DFT results

## MgZn7Se8 (space group F-43m), point defect O_Se, ordered-alloy host, Wyckoff position 16e, coordinated by 3 Zn and 1 Mg (mean bond length 2.47 Å), elemental reservoirs
rev-vdW-DF2 with HSE06 band edges results
remark: not checked against measurements
defect formation energy E^f for a mid-gap Fermi level: -1.39 eV
defect charge state q (E_F at midgap): 0.00 e

## GaAlSb2 (space group P-4m2), point defect Cd_Al, ordered alloy, chemical potentials referenced to the elemental phases
rev-vdW-DF2 with HSE06 band edges results
remark: not checked against measurements
defect formation energy E^f for a mid-gap Fermi level: 0.71 eV
defect charge state q (E_F at midgap): -1 e

## luzonite Ga3AlAs4 (space group P-43m), point defect Ta_i, ordered alloy, chemical potentials referenced to the elemental phases
r2SCAN with HSE06 band edges results
remark: a lower state may be missing; not checked against measurements
defect formation energy E^f for a mid-gap Fermi level: 3.87 eV
defect charge state q (E_F at midgap): 2 e

## GaAl3P4 (space group P-43m), point defect Fe_i, ordered alloy, chemical potentials referenced to the elemental phases
rev-vdW-DF2 with HSE06 band edges results
remark: a lower state may be missing; not checked against measurements
defect formation energy E^f for a mid-gap Fermi level: 2.14 eV
defect charge state q (E_F at midgap): 1 e